Simulation summary

Compound & Space group & Case & Method & Result \\
\hline
CaHfO2F2 & R3m & -1.6% uniaxial strain along [11-20] & DFT (LDA) & E(ε) − E(0) 1.842 meV/atom; uniaxial tensile stress (negative in compression) -3.024 GPa \\
VAg3 & #221 & -1% uniaxial strain parallel to [111] & DFT-PBEsol & magnetic moment 0.88 Bohr magnetons per atom \\
GaKO2 & #194 & - & DFT-PBEsol & heat of formation -1.47 eV per atom \\
ordered Sn0.125Ge0.75Si0.125 & #160 & biaxially strained by +2% in the (11-20) plane, cell otherwise fixed & WC & mean density of states in a window of roughly ±0.2 eV centred on EF 0.044 states/eV per atom; E(ε) − E(0) 9.251 meV/atom; average in-plane stress (tensile positive) 2.786 GPa \\